Simulation summary

At the GGA-PBEsol level, the Fe8Sn(001) surface (I4/mmm) (7.1 Å film) shows an average nearest-neighbor distance ⟨dNN⟩ of 2.454 Å, a geometric slab thickness excluding atomic radii of 6.449 Å and a minimum atomic pair distance r_min of 2.344 Å.